Simulation summary

α-quartz SiO2 (space group P3221), Al on Si's site next to Ga on Si's site, in its lowest form at each charge by HSE06 (remark: the pair may not be bound; the supercell may bias an open shell's anisotropy; not checked against measurements) → transition level above the valence band top at a hydrostatic volume change of -1.5% (-1/-2) 3.376 eV, transition level above the valence band top at a hydrostatic volume change of +1.5% (-1/-2) 3.390 eV, transition level above the valence band top at -2% biaxial strain in the (001) plane (-1/-2) 3.382 eV, transition level above the valence band top at +2% biaxial strain in the (001) plane (-1/-2) 3.383 eV, transition level above the valence band top at -1% strain under uniaxial stress along [100] in the most favourable orientation (-1/-2) 3.381 eV, transition level above the valence band top at +1% strain under uniaxial stress along [100] in the most favourable orientation (-1/-2) 3.374 eV